Simulation summary

With HSE06, we obtain for Zn2PtPd2O8 (space group #12) a lowest photon energy hν with α ≥ 10 μm⁻¹ of 2.898 eV, a reflectance (589 nm) of 22.91 %, a 589 nm refractive index of 2.837, a k at 589 nm of 0.000, a 193 nm refractive index of 2.048 and a k at 193 nm of 1.842.